- spinel Y₂CdS₄ (Fd3̄m, No. 227), (001) biaxial strain, ε = +1%: DFT (LDA) hole conductivity effective mass (directional harmonic mean) 0.505 mₑ, energy difference ΔE with respect to the unstrained lattice 0.880 meV/atom, average in-plane stress (tensile positive) 0.612 GPa